r2SCAN predicts that MgCo7Pd24 (space group Pm-3m) has a density of 10.84 g/cm³, an energy above competing phases of 35 meV/atom, a cohesive energy of 4.21 eV/atom and a states at Fermi level of 1.13 per eV per atom.